DFT results

NaCs₂ (space group P4₂/mnm, no. 136); DFT (r2SCAN); maximum local magnetic moment 0.08 Bohr magnetons; magnetization 0.00 T; abs((N_↑ − N_↓)/(N_↑ + N_↓)) at EF 21 %; FM stabilisation energy against the most favourable competing order 18.8 meV per magnetic atom